Simulation summary

reaction Ru(dmbd)(CO)3* → Ru(CH3C(CH2)C(CH2)CH2)(CO)3* + H* on Ru(10-15) precovered with 1.2 dmbd per nm², 1.69 nm² cell, dmbd: 2,3-dimethylbutadiene by optB88-vdW//rev-vdW-DF2 (remark: the same calculation in rev-vdW-DF2 missed its lab check on clean surfaces' barriers; the clean surface was searched harder than the layer; it binds differently on the clean surface) → ΔETS relative to the clean surface (gas-phase reference for both) 1.00 eV